First-principles data

Within r²SCAN, a Sc2Ni2In(201) slab in P4/mbm (Ni-terminated, with Sc beneath) is found to have an outward displacement of the outermost Ni atoms relative to the slab centre of -0.30 Å.